{"compound": "Zn3SbTe2", "space_group": "P3m1", "system": "(11-20) facet", "method": "r²SCAN+rVV10", "work function [eV]": 4.73}
{"compound": "GeSi3C4", "space_group": "P-4m2", "system": "(114) surface", "method": "DFT-r2SCAN", "ionization energy [eV]": 5.51}
{"compound": "SiC2", "space_group": "P4_2/mmc", "method": "r²SCAN with the coupling to phonons", "Sommerfeld coefficient γ in r2SCAN [mJ/(mol K²)]": 0.86}
{"compound": "Hf7InCsO16", "space_group": "P1", "system": "(102) facet", "method": "DFT-r2SCAN", "surface energy [J/m2]": 1.01}
{"compound": "Ba2Si3Te2O12", "space_group": "Fdd2", "method": "DFT-HSE06", "calculated band gap [eV]": 4.59}
{"compound": "Al3Pt6TiSc2", "space_group": "I4/mmm", "method": "DFT-r2SCAN", "formation energy [eV/atom]": -1.13}
{"compound": "cuprite (Cu2O)", "experiment": "band gap = 2.2 eV (direct)", "method": "DFT-HSE06", "calculated least direct gap [eV]": 2.03}
{"compound": "Nb2MgO4", "space_group": "Pnnm", "method": "MPB, on r²SCAN+rVV10 with the gap of HSE06", "least pitch of two waveguides at 633 nm [nm]": 444}
{"compound": "MnLa2BaS5", "space_group": "I4/mcm", "method": "DFT-r2SCAN", "shear modulus [GPa]": 32, "Young's modulus [GPa]": 81}
{"compound": "W2HfB4", "space_group": "Immm", "method": "a learned potential, harmonic, on a structure that the potential relaxed and DFT didn't", "lowest optical phonon at Γ (negative if imaginary) by a learned potential [cm⁻¹]": 145, "highest phonon at Γ without the LO shift by a learned potential [cm⁻¹]": 714, "lowest phonon among the waves that double the cell (negative if imaginary) by a learned potential [cm⁻¹]": -38, "most imaginary phonon (negative, or 0 if there is none) by a learned potential [cm⁻¹]": -38, "top of the phonon spectrum by a learned potential [cm⁻¹]": 753}
{"compound": "KSi3As3", "space_group": "Cmc2_1", "method": "r²SCAN+rVV10", "shear modulus [GPa]": 20, "Young's modulus [GPa]": 50}
{"compound": "LiTaW2ON4", "space_group": "P-6c2", "method": "DFT-r2SCAN", "volume [Å³/atom]": 10.5}